First-principles data

Calculations on cubic Pb₇SnSe₈ (space group Fm-3m, no. 225) (+1% biaxial strain in the (001) plane) with DFT-LDA yield a theoretical band gap of 0.00 eV. Calculations on trigonal Zr₂VS₂Se₄ (space group P3m1, no. 156) with HSE06+D3(BJ) (remark: doubtful) yield a theoretical band gap of 0.35 eV. Calculations on tetragonal Mn₄CoPtNi₄ (space group P4/m, no. 83) with HSE06 hybrid DFT (remark: not the ground state) yield a theoretical band gap of 0.00 eV. Calculations on rhombohedral GaAl₃BP₅ (space group R3m, no. 160) (-0.5% biaxial strain in the (10-10) plane) with DFT (PBEsol) yield a theoretical band gap of 0.94 eV. With DFT (PBEsol), we obtain for orthorhombic MoZr₂TiN₂ (space group Amm2, no. 38) a theoretical band gap of 0.00 eV. Calculations on triclinic C₁₃H₁₂N₂O₂ (space group P-1, no. 2) with HSE06+D3 yield a theoretical band gap of 3.59 eV. Calculations on tetragonal TaNi₆Cd (space group P4/mmm, no. 123) with HSE06 hybrid DFT yield a theoretical band gap of 0.00 eV. Calculations on rhombohedral MoAgCl₆ (space group R-3, no. 148) (-1% uniaxial strain along [1-100]) with DFT (PBEsol) yield a theoretical band gap of 0.00 eV. With PBEsol+DMFT, we obtain for Ta3Nb2Al6 (space group Cmmm) a theoretical band gap of 0.00 eV. With vdW-DF2, we obtain for orthorhombic KRbMnF₅ (space group Pmmm, no. 47) a theoretical band gap of 0.20 eV. Calculations on TaNbAu6Zn4 (space group P4/mmm) (at 10 GPa) with r2SCAN meta-GGA yield a theoretical band gap of 0.00 eV. With DFT (PBEsol), we obtain for In4GaP3As2 (space group Imm2) (+2% biaxial strain in the (001) plane, other dimensions held) a theoretical band gap of 0.00 eV. With HSE06 hybrid DFT, we obtain for K2CAs2 (space group C2/m) a theoretical band gap of 1.98 eV. With rev-vdW-DF2, we obtain for GeCl3 (space group R-3) a theoretical band gap of 3.23 eV. With HSE06 hybrid DFT, we obtain for cubic Cu₃AsSe₄ (space group P-43m, no. 215) (-3% uniaxial strain along [001]) a theoretical band gap of 0.00 eV. When unstrained Cu3AsSe4 (I-42m) is measured, the band gap is 0.88 eV (298 K). Calculations on monoclinic CuGeSiP₃ (space group Cm, no. 8) with r2SCAN meta-GGA yield a theoretical band gap of 0.00 eV. Calculations on monoclinic CaAg₂GeS₃Se (space group P2₁, no. 4) (on the lattice of SrAg2GeS3Se) with B1WC yield a theoretical band gap of 1.43 eV. Calculations on monoclinic Sc₂In₂P₃F₃ (space group C2, no. 5) (-3% uniaxial strain along [010]) with HSE06 hybrid DFT yield a theoretical band gap of 1.18 eV. Calculations on SiN2 (space group Pa-3) (+2.4% biaxial strain in the (001) plane, other dimensions held) with DD-PBE0 yield a theoretical band gap of 6.55 eV. With r2SCAN meta-GGA, we obtain for orthorhombic Ba₃Sr₅Mg (space group Imm2, no. 44) (+1.5% biaxial strain in the (010) plane, other dimensions held) a theoretical band gap of 0.00 eV. Calculations on CrTiF5 (space group Immm) with PBEsol+DMFT yield a theoretical band gap of 2.02 eV. With HSE06 hybrid DFT, we obtain for rhombohedral Sr₂SiGeH₁₂ (space group R-3m, no. 166) (+2.4% biaxial strain in the (0001) plane) a theoretical band gap of 1.92 eV. Calculations on monoclinic AuCuO (space group P2₁/m, no. 11) with HSE06 hybrid DFT yield a theoretical band gap of 1.49 eV. With BLYP, we obtain for rhombohedral Hf₃TaC₂N₂ (space group R-3m, no. 166) a theoretical band gap of 0.00 eV.